Computed values

At the r²SCAN level, AgNi4Zn5 (#123) shows an e-ph resistivity at 300 K (I ∥ ab) of 6.083 μΩ-cm, a c-axis electron-phonon resistivity at 300 K of 4.195 μΩ-cm, a λep of 0.176 and an electronic MFP λe (T = 300 K) of 22.32 nm.
According to r²SCAN, SrRu2GeAs (I4mm) has an e-ph resistivity at 300 K (I ∥ ab) of 29.70 μΩ-cm, a c-axis electron-phonon resistivity at 300 K of 18.73 μΩ-cm, a λep of 0.304 and an electronic MFP λe (T = 300 K) of 7.352 nm.
According to r²SCAN, Sc2RhZn (P4/mmm) (remark: doubtful) has an e-ph resistivity at 300 K (I ∥ ab) of 17.21 μΩ-cm.
At the r²SCAN level, Ir2CoAl3 (#164) shows an e-ph resistivity at 300 K (I ∥ ab) of 4.112 μΩ-cm, a c-axis electron-phonon resistivity at 300 K of 4.081 μΩ-cm, a λep of 0.083 and an electronic MFP λe (T = 300 K) of 85.15 nm.
At the r²SCAN level, LaAuIn5 (#123) shows an e-ph resistivity at 300 K (I ∥ ab) of 19.40 μΩ-cm, a c-axis electron-phonon resistivity at 300 K of 31.46 μΩ-cm, a λep of 0.503 and an electronic MFP λe (T = 300 K) of 7.642 nm.
According to r²SCAN, ScZrTi2P2 (#107) has an e-ph resistivity at 300 K (I ∥ ab) of 25.02 μΩ-cm, a c-axis electron-phonon resistivity at 300 K of 62.74 μΩ-cm, a λep of 0.352 and an electronic MFP λe (T = 300 K) of 4.929 nm.
At the r²SCAN level, BaSrPtGa (#160) (remark: doubtful) shows an e-ph resistivity at 300 K (I ∥ ab) of 53.68 μΩ-cm and a λep of 0.544.
According to r²SCAN, IrCu3 (#139) has an e-ph resistivity at 300 K (I ∥ ab) of 16.74 μΩ-cm, a c-axis electron-phonon resistivity at 300 K of 32.01 μΩ-cm, a λep of 0.208 and an electronic MFP λe (T = 300 K) of 8.049 nm.
At the r²SCAN level, Ta2Co (#140) shows an e-ph resistivity at 300 K (I ∥ ab) of 47.40 μΩ-cm, a c-axis electron-phonon resistivity at 300 K of 50.23 μΩ-cm, a λep of 0.533 and an electronic MFP λe (T = 300 K) of 2.791 nm.
According to r²SCAN, ordered Ti2CS0.5Se0.5 (#187) has an e-ph resistivity at 300 K (I ∥ ab) of 18.23 μΩ-cm, a c-axis electron-phonon resistivity at 300 K of 25.88 μΩ-cm, a λep of 0.100 and an electronic MFP λe (T = 300 K) of 17.29 nm.
At the r²SCAN level, Sr2CaAg (#99) shows an e-ph resistivity at 300 K (I ∥ ab) of 20.14 μΩ-cm, a c-axis electron-phonon resistivity at 300 K of 15.81 μΩ-cm, a λep of 0.185 and an electronic MFP λe (T = 300 K) of 14.30 nm.
At the r²SCAN level, W4ZnGeC2 (P-6m2) shows an e-ph resistivity at 300 K (I ∥ ab) of 27.82 μΩ-cm, a c-axis electron-phonon resistivity at 300 K of 252.0 μΩ-cm, a λep of 0.905 and an electronic MFP λe (T = 300 K) of 3.145 nm.